compound & space group & system & theory & heat of formation [eV per atom] \\
\hline
tetragonal TaRhAl$_5$ & P4/mmm & - & SOGGA & -0.4 \\
tetragonal Sr$_2$RhCoN & P4/mmm & - & MACE-MPA-0 (machine-learned potential) & 0.0 \\
triclinic Pd$_2$Au$_5$AgHg & P$\bar{1}$ & P$\bar{1}$-ordered, unlike-pair fraction 0% & DFT-r2SCAN & -0.1 \\
Ti3Rh2NiGa2Al & Amm2 & - & DFT-PBEsol & -0.7 \\